According to r²SCAN ΔSCF on r²SCAN+rVV10 geometries, a Cl atom (bonded to Hf, and to 2 La of the surface) of intact adsorbed HfCl4 on bare h-La2O3(0001) (surface coverage 0.83 nm⁻²) (remark: not checked against measurements) has an initial-state component of the Cl 2p3/2 binding energy shift with respect to Cl bound to Hf in gaseous HfCl4 of -1.53 eV.
According to r²SCAN ΔSCF on r²SCAN+rVV10 geometries, a Cl atom (bonded to Si) of intact adsorbed SiH3Cl on clean TiN(100) surface (surface coverage 0.86 nm⁻²) (remark: not checked against measurements; at best metastable, as a reacted form is lower) has a Cl 2p3/2 BE shift, initial-state part (adsorbate-free surface WF added, reference: Cl bonded to Si in gas-phase SiH3Cl) of -2.15 eV.